compound; space group; case; method; remark; result
triclinic ordered TiS1.5Te0.25Se0.25; P1, triclinic; on the lattice of Mo4S6TeSe; TM; -; DOS near E_F (about ±0.4 eV) 0.508 states/eV per atom
tetragonal CrInAl2; I4/mmm, tetragonal; -; BEEF-vdW; -; "DOS near E_F (about ±0.4 eV) 0.378 states/eV per atom; highest spin moment of any atom 2.647 μ_B"
trigonal Hf2SnV2Te10; P-3m1, trigonal; -; PBEsol; -; "DOS near E_F (about ±0.4 eV) 0.566 states/eV per atom; spin polarization near E_F 48.03 %; highest spin moment of any atom 1.874 μ_B"
orthorhombic La3Cu; Pnma, orthorhombic; +1.5% biaxial strain in the (001) plane; vdW-DF3-opt2; -; DOS near E_F (about ±0.4 eV) 1.348 states/eV per atom
orthorhombic VCu2; Cmcm, orthorhombic; -; WC; -; DOS near E_F (about ±0.4 eV) 0.932 states/eV per atom
hexagonal TiW2; P6_3/mmc, hexagonal; -; HSE06; -; DOS near E_F (about ±0.4 eV) 0.381 states/eV per atom
monoclinic HfSn3S4Se2Te2; Cm, monoclinic; -2.4% biaxial strain in the (001) plane; rev-vdW-DF2; -; "DOS near E_F (about ±0.4 eV) 0.269 states/eV per atom; energy relative to the unstrained structure 6.299 meV per atom; mean in-plane stress (negative in compression) -1.607 GPa"
rhombohedral Sc3Ag3VS8; R-3m, rhombohedral; -; HSE06; -; "DOS near E_F (about ±0.4 eV) 0.394 states/eV per atom; spin polarization near E_F 28.36 %; highest spin moment of any atom 1.782 μ_B"
monoclinic Mn2Ag2AsS6; C2/m, monoclinic; C2/m order with 67% unlike pairs; HSE06; not the ground state; "DOS near E_F (about ±0.4 eV) 0.200 states/eV per atom; spin polarization near E_F 98.44 %; highest spin moment of any atom 3.538 μ_B"
hexagonal TiNb2AlC2; P6_3/mmc, hexagonal; -; r2SCAN; -; DOS near E_F (about ±0.4 eV) 0.289 states/eV per atom
rhombohedral Pt3AuBi8; R-3, rhombohedral; -; vdW-DF-C09; -; DOS near E_F (about ±0.4 eV) 0.408 states/eV per atom
orthorhombic LaCe2Fe3Ge9; Fmm2, orthorhombic; -; r2SCAN; -; DOS near E_F (about ±0.4 eV) 1.125 states/eV per atom
TiMo2TaS8; P-6m2; -; r²SCAN+D3(BJ); -; DOS near E_F (about ±0.4 eV) 0.290 states/eV per atom
Sc6Se5; C2/m; -; GAM; -; DOS near E_F (about ±0.4 eV) 0.838 states/eV per atom
orthorhombic MnSn6; Cmcm, orthorhombic; -; PBEsol; -; "DOS near E_F (about ±0.4 eV) 0.623 states/eV per atom; spin polarization near E_F -14.83 %; highest spin moment of any atom 3.214 μ_B"
rhombohedral ordered Sn1.5Si1.5C4; R3m, rhombohedral; at 6 GPa; HSE06; -; DOS near E_F (about ±0.4 eV) 0.020 states/eV per atom
tetragonal TaMnNiRh; I-4m2, tetragonal; on the lattice of TaMnIrRh; HSE06; doubtful: it relaxed to a cell whose proportions differ from the given one's by over 8%; "DOS near E_F (about ±0.4 eV) 0.448 states/eV per atom; spin polarization near E_F 25.07 %; highest spin moment of any atom 4.425 μ_B"
orthorhombic La3FeAl2O9; Cmmm, orthorhombic; -; PBEsol; -; "DOS near E_F (about ±0.4 eV) 0.212 states/eV per atom; spin polarization near E_F -78.06 %; highest spin moment of any atom 1.054 μ_B"
triclinic Si4CSn2Ge; P1, triclinic; Cm order with 100% unlike pairs; PBEsol; -; DOS near E_F (about ±0.4 eV) 0.215 states/eV per atom
Ni12AlAgCu2; P-1; -; PBEsol; -; "DOS near E_F (about ±0.4 eV) 1.299 states/eV per atom; spin polarization near E_F -41.63 %; highest spin moment of any atom 0.484 μ_B"
Hf2RuAl3; P63/mmc; +3.6% uniaxial strain along [11-20]; HSE06; -; "DOS near E_F (about ±0.4 eV) 0.529 states/eV per atom; energy relative to the unstrained structure 12.33 meV per atom; uniaxial normal stress (compression negative) 6.761 GPa"
cubic LuCu6N8; Fm-3m, cubic; -; optB86b-vdW; doubtful: the run may have ended in a false, metastable or unconverged electronic or spin state; "DOS near E_F (about ±0.4 eV) 0.629 states/eV per atom; highest spin moment of any atom 0.000 μ_B"
monoclinic NbSn2PtS8; P2/m, monoclinic; -; r²SCAN+D3(BJ); -; DOS near E_F (about ±0.4 eV) 0.273 states/eV per atom
orthorhombic Nb5B6; Cmmm, orthorhombic; +0.5% biaxial strain in the (001) plane; PBEsol; -; "DOS near E_F (about ±0.4 eV) 0.284 states/eV per atom; energy relative to the unstrained structure 0.907 meV per atom; mean in-plane stress (negative in compression) 2.877 GPa"
tetragonal Ni9SbSn2; P4/mmm, tetragonal; -; PBEsol; -; DOS near E_F (about ±0.4 eV) 0.598 states/eV per atom
cubic Ti2Ir; Fd-3m, cubic; on the lattice of Ti2Co; r2SCAN; -; DOS near E_F (about ±0.4 eV) 1.050 states/eV per atom
hexagonal MgNi2Te3; P6_322, hexagonal; +0.8% biaxial strain in the (0001) plane; PBEsol; -; "DOS near E_F (about ±0.4 eV) 0.593 states/eV per atom; energy relative to the unstrained structure 0.928 meV per atom; mean in-plane stress (negative in compression) 0.939 GPa"
tetragonal ZrTa2Fe3; P4/mmm, tetragonal; spins alternating (100) planes; r2SCAN; -; "DOS near E_F (about ±0.4 eV) 0.728 states/eV per atom; highest spin moment of any atom 1.547 μ_B; ΔE relative to the FM-initialized calculation -1.23 meV per Fe atom"
cubic Ni2InSn3; Pn-3m, cubic; -; WC; -; DOS near E_F (about ±0.4 eV) 0.356 states/eV per atom
orthorhombic Ta6W5Co; Immm, orthorhombic; -; HSE06; -; DOS near E_F (about ±0.4 eV) 0.469 states/eV per atom
tetragonal LaPdMnGe2; I-4m2, tetragonal; spins parallel; r2SCAN; -; "DOS near E_F (about ±0.4 eV) 0.357 states/eV per atom; spin polarization near E_F 7.40 %; highest spin moment of any atom 3.909 μ_B"
orthorhombic ReW2MoSe8; Imm2, orthorhombic; -; GFN1-xTB (tight binding); -; DOS near E_F (about ±0.4 eV) 0.225 states/eV per atom